First-principles data

[PBEsol] monoclinic GaCdAuTe₃ (Cm): volume = 31 Å³/atom
[PBEsol] Ti6N (P-31m), +0.5% biaxial strain in the (0001) plane: volume = 15 Å³/atom
[PET-MAD-S 1.6 (machine-learned potential)] WAlSe4 (C2/m): volume = 22 Å³/atom
[MACE-MPA-0+D3(BJ) (machine-learned potential)] orthorhombic ordered Ga₀.₇₅Al₀.₂₅As₀.₅Sb₀.₅ (Pmm2), +0.8% equibiaxial strain in (100): volume = 26 Å³/atom
[r²SCAN] monoclinic ordered NbAs₀.₂₅P₀.₇₅ (C2): volume = 16 Å³/atom
[PBEsol] SrCdSn2O6 (R3): volume = 14 Å³/atom
[BEEF-vdW] trigonal ordered Ga₀.₅In₀.₅As₀.₅Sb₀.₅ (P3m1), +1.5% equibiaxial strain in (112̄0): volume = 31 Å³/atom
[HSE06] rhombohedral ordered In₀.₂Al₀.₈Sb₀.₂As₀.₈ (R3m), +1% equibiaxial strain in (112̄0): volume = 26 Å³/atom
[r2SCAN+SOC] trigonal TaTi₃Ge₂ (P3̄m1): volume = 16 Å³/atom
[r2SCAN+D3(BJ)] MgCu2HfTe4 (I-42m): volume = 29 Å³/atom
[r²SCAN] YNiAl5 (P4/mmm): volume = 17 Å³/atom
[r2SCAN+D3(BJ)-ATM+SOC] Ti3VC3N (Amm2): volume = 10 Å³/atom
[r2SCAN+SOC] Ag3Pt (I4/mmm): volume = 17 Å³/atom
[r²SCAN] tetragonal NiPd₂Ta (P4/mmm), -3.6% equibiaxial strain in (001): volume = 14 Å³/atom
[HSE06] Tl3InP2Sb2 (C2): volume = 31 Å³/atom
[rVV10] orthorhombic ScLuTe₂BrCl (Pmm2), -3% equibiaxial strain in (001): volume = 30 Å³/atom